DFT results

crystal & space group & system & functional & result \\
\hline
monoclinic IGZO (InGaZnO4) & P2/m, no. 10 & manganese replacing gallium (Mn_Ga), row-ordered Ga/Zn, charge state -1, S = 5/2, approximate Cs symmetry & DD-PBE0 on HSE06 geometries & combined contribution of all gallium atoms to the net spin magnetisation 0.01 electrons; combined contribution of all indium atoms to the net spin magnetisation 0.01 electrons; combined contribution of all manganese atoms to the net spin magnetisation 4.63 electrons; combined contribution of all oxygen atoms to the net spin magnetisation 0.33 electrons; combined contribution of all zinc atoms to the net spin magnetisation 0.02 electrons \\
β-gallium oxide & - & magnesium–indium defect pair (Mg_Ga–In_Ga), defect charge 0, S = 1/2, Ga positions (6 × O, d_avg = 2.00 Å) and (6 × O, d_avg = 2.00 Å), ~C1 point symmetry & HSE06 & combined contribution of all gallium atoms to the net spin magnetisation -0.01 electrons; combined contribution of all indium atoms to the net spin magnetisation 0.00 electrons; combined contribution of all magnesium atoms to the net spin magnetisation 0.00 electrons; combined contribution of all oxygen atoms to the net spin magnetisation 1.02 electrons \\
α-gallium nitride & - & manganese replacing gallium (Mn_Ga), Q = +1, S = 3/2, point group ~Cs & HSE06 & combined contribution of all gallium atoms to the net spin magnetisation 0.10 electrons; combined contribution of all manganese atoms to the net spin magnetisation 3.11 electrons; combined contribution of all nitrogen atoms to the net spin magnetisation -0.21 electrons \\